DFT results

gaseous GaMeEt, name: ethyl(methyl)gallium | ωB97M-V//ωB97X-D3(BJ) | Ga 4p component of the MO emptied upon vertical ionization 40 % | Ga 4s component of the MO emptied upon vertical ionization 23 % | C 2p component of the MO emptied upon vertical ionization 20 % | H 1s component of the MO emptied upon vertical ionization 6 % | proportion of the orbital vacated on vertical ionisation lying outside the occupied shells of the free atoms 8 % | RMS radius of the vertically ionized orbital 1.9 Å